First-principles data

At the rev-vdW-DF2 level, CHCHCCCH* → CHCHC* + CHC* on Ni/Si-terminated NiSi(111) (remark: this method missed its lab check; no saddle was found on the path) shows a barrier along the proposed path, relative to the adsorbed reactant of 1.77 eV. According to rev-vdW-DF2, Al(CH3)F* → AlF* + CH3* on Mo(110) (remark: this method missed its lab check; no saddle, as the path falls straight to the products) has a barrier along the proposed path, relative to the adsorbed reactant of 0.01 eV. According to rev-vdW-DF2, SiIOH* → OH* + SiI* on Si-terminated tetragonal MoSi2(112) (remark: this method missed its lab check; no saddle, as the path falls straight to the products; further bonds break past the saddle) has a barrier along the proposed path, relative to the adsorbed reactant of 0.09 eV. According to RPBE//rev-vdW-DF2, the elementary step Mo(CO)4* + * → Mo(CO)3* + CO* on Si-terminated Mo3Si(110) (remark: no saddle, as the path falls straight to the products) has a barrier along the proposed path, relative to the adsorbed reactant of 0.54 eV. According to optB88-vdW//rev-vdW-DF2, the dissociation of adsorbed OOH into adsorbed OH and O on Ru(0001) (remark: the same calculation in rev-vdW-DF2 missed its lab check; a bond is so stretched that an adsorbate may be little more than its pieces; the path may not begin at the reactant's pose; no saddle was found on the path) has a barrier along the proposed path, relative to the adsorbed reactant of 0.00 eV. At the rev-vdW-DF2 level, the reaction AlH2(EtCp)* → AlH(EtCp)* + H* on Al/Ni-terminated NiAl(110) (remark: this method missed its lab check; no saddle, as the path falls straight to the products) shows a barrier along the proposed path, relative to the adsorbed reactant of 0.06 eV and a maximum energy along the proposed reaction path, relative to the gas-phase reactant of -2.20 eV. According to optB88-vdW//rev-vdW-DF2, the surface reaction cyclo[CH2CH2CH2CHCH](ads) → cyclo[CH2CH2CHCHCH](ads) + H(ads) on PtSi(011) (Si termination, b < a < c setting) (remark: the same calculation in rev-vdW-DF2 missed its lab check; no saddle, as the path falls straight to the products) has a barrier along the proposed path, relative to the adsorbed reactant of 1.14 eV and a maximum energy along the proposed reaction path, relative to the gas-phase reactant of -0.71 eV. At the r²SCAN+rVV10//rev-vdW-DF2 level, Al(CH3)2* → Al(CH3)* + CH3* on Rh(111) (remark: the same calculation in rev-vdW-DF2 missed its lab check; no saddle was found on the path; the slab's lower magnetic state isn't used) shows a barrier along the proposed path, relative to the adsorbed reactant of 0.01 eV. At the r²SCAN+rVV10//rev-vdW-DF2 level, the reaction SiI2* → SiI* + I* on Cu(111) (remark: the same calculation in rev-vdW-DF2 missed its lab check; no saddle was found on the path) shows a barrier along the proposed path, relative to the adsorbed reactant of 0.00 eV and a maximum energy along the proposed reaction path, relative to the gas-phase reactant of -2.82 eV. According to rev-vdW-DF2, CH3 transfer from adsorbed Al(CH3CH(CH2)CH3)(CH3) to the Al-terminated Al3Ti(110) surface leaving adsorbed Al(CH3CH(CH2)CH3) (remark: this method missed its lab check; no saddle, as the path falls straight to the products) has a barrier along the proposed path, relative to the adsorbed reactant of 0.05 eV. According to r²SCAN+rVV10//rev-vdW-DF2, the reaction Ni(dmap)* → Ni* + dmap* on Si-terminated NiSi2(111) (dmap: 1-dimethylamino-2-propoxide) (remark: the same calculation in rev-vdW-DF2 missed its lab check; no saddle was found on the path) has a barrier along the proposed path, relative to the adsorbed reactant of 0.64 eV. According to optB88-vdW//rev-vdW-DF2, the dissociation of adsorbed WOBr3 into adsorbed WBr3 and O on W(110) (remark: the same calculation in rev-vdW-DF2 missed its lab check; a bond is so stretched that an adsorbate may be little more than its pieces; the barrier may be far too high, as the path may not begin at the reactant's lowest pose; no saddle, as the path falls straight to the products; a reactant or product has no intact minimum; further bonds break past the saddle) has a barrier along the proposed path, relative to the adsorbed reactant of 0.44 eV. According to r²SCAN+rVV10//rev-vdW-DF2, the reaction Ru(acac)* → Ru* + acac* on Al-terminated RuAl(100) (acac: acetylacetonate) (remark: the same calculation in rev-vdW-DF2 missed its lab check; no saddle, and the path may rise further; the top lies below the separated reactants or products) has a barrier along the proposed path, relative to the adsorbed reactant of 0.28 eV. At the optB88-vdW//rev-vdW-DF2 level, the reaction NbCp(CO)* → Nb(Cp)* + CO* on Si-terminated NbSi2(10-12) (remark: the same calculation in rev-vdW-DF2 missed its lab check; the surface itself rearranges; no saddle, as the path falls straight to the products) shows a barrier along the proposed path, relative to the adsorbed reactant of 0.36 eV. At the RPBE//rev-vdW-DF2 level, the reaction Al(C2H5)(Cp)* → Al(Cp)* + C2H5* on Al/Ir-terminated IrAl(110) (remark: no saddle, as the path falls straight to the products) shows a barrier along the proposed path, relative to the adsorbed reactant of 0.93 eV. At the r²SCAN+rVV10//rev-vdW-DF2 level, the surface step SiH2OC(CH3)(CHC(CH3)(O))* → SiHOC(CH3)(CHC(CH3)(O))* + H* on the Si-terminated CoSi2(111) surface (remark: the same calculation in rev-vdW-DF2 missed its lab check; no saddle, as the path falls straight to the products) shows a barrier along the proposed path, relative to the adsorbed reactant of 0.20 eV. At the RPBE//rev-vdW-DF2 level, Ta(NH)Cl3_ads → Ta(HCl)NCl2_ads on TaN(10-11) (ε phase, N surface termination) (remark: no saddle, and the path may rise further) shows a barrier along the proposed path, relative to the adsorbed reactant of 2.13 eV. At the rev-vdW-DF2 level, the reaction AlCpI2* → AlCpI* + I* on Al/Rh-terminated RhAl(110) (remark: this method missed its lab check; the barrier may be far too high, as the path may not begin at the reactant's lowest pose; no saddle, as the path falls straight to the products; further bonds break past the saddle) shows a barrier along the proposed path, relative to the adsorbed reactant of 0.50 eV and a maximum energy along the proposed reaction path, relative to the gas-phase reactant of -2.67 eV. According to rev-vdW-DF2, hydrogen loss from adsorbed Si2H6 (Si2H6* → SiH3SiH2* + H*) on the Si-terminated C54-TiSi2(111) slab carrying 3.7 preadsorbed N(CH3)2/nm² (surface cell area 1.36 nm²) (remark: this method missed its lab check on clean surfaces' barriers; an adsorbed state may be short-lived; it may split as it lands; the layer rearranges into a higher form than its reference, and a lower one may exist; the barrier may be far too high, as the top wasn't joined to the reactant; no saddle, as the path falls straight to the products) has a barrier along the proposed path, relative to the adsorbed reactant of 0.75 eV. According to rev-vdW-DF2, the reaction WOI2* → WOI* + I* on Si-terminated tetragonal WSi2(112) (remark: this method missed its lab check; the surface itself rearranges; no saddle, as the path falls straight to the products; the top lies below the separated reactants or products) has a barrier along the proposed path, relative to the adsorbed reactant of -0.10 eV. At the RPBE//rev-vdW-DF2 level, the reaction Ir(EtCp)(chd)* → Ir(EtCp)* + chd* on Ir(211) (chd: 1,3-cyclohexadiene) (remark: no saddle was found on the path) shows a barrier along the proposed path, relative to the adsorbed reactant of 0.61 eV and a maximum energy along the proposed reaction path, relative to the gas-phase reactant of -1.30 eV. At the RPBE//rev-vdW-DF2 level, SiN(CH3)2* dissociation to N(CH3)2* and Si* on CoSi(100) with mixed Co/Si termination (remark: no saddle was found on the path) shows a barrier along the proposed path, relative to the adsorbed reactant of 0.28 eV. At the optB88-vdW//rev-vdW-DF2 level, the reaction Zn(C2H5)(acac)* → Zn(acac)* + C2H5* on Ni(111) (acac: acetylacetonate) (remark: the same calculation in rev-vdW-DF2 missed its lab check; no saddle, as the path falls straight to the products) shows a barrier along the proposed path, relative to the adsorbed reactant of 0.42 eV and a maximum energy along the proposed reaction path, relative to the gas-phase reactant of -1.57 eV. At the rev-vdW-DF2 level, AlH(CH3)(ads) → AlH(ads) + CH3(ads) on γ-TiAl(110) with Al termination (remark: this method missed its lab check; no saddle was found on the path) shows a barrier along the proposed path, relative to the adsorbed reactant of 0.47 eV. According to RPBE//rev-vdW-DF2, the reaction AlCpI2* → AlCpI* + I* on Al/Co-terminated CoAl(110) (remark: a bond is so stretched that an adsorbate may be little more than its pieces; close to its periodic image, so may depend on the cell's size; the barrier may be far too high, as the path may not begin at the reactant's lowest pose; no saddle was found on the path) has a barrier along the proposed path, relative to the adsorbed reactant of 0.78 eV.